Computed values

| formula | symmetry | system | functional | remark | result |
|---|---|---|---|---|---|
| Cu (copper) | Fm-3m | complex of an interstitial B atom and a substitutional Cl_Cu defect, 108-site supercell, 3.39 Å apart, sharing no host neighbours, B beside 6 Cu | PBEsol on rescaled r2SCAN geometries | not checked against measurements; the lone B has another site of nearly the same energy | binding energy (positive for attraction) 0.109 eV |
| aqueous cleavage of the Si-O bond of SiF2-O in the ring SiF2O(SiH2O)4 (a cluster model of SiO2) by OH⁻ | - | 3 further explicit waters, etchant at 1 mol/L, associative path | ωB97M-V/SMD//B3LYP-D4 | this method missed its lab check; no saddle was found, so a constrained structure stands in for it | ΔG at 25 °C from the separated reactants to the first transition state (Si–O bond formation with hydrogen transfer) 36.0 kJ/mol |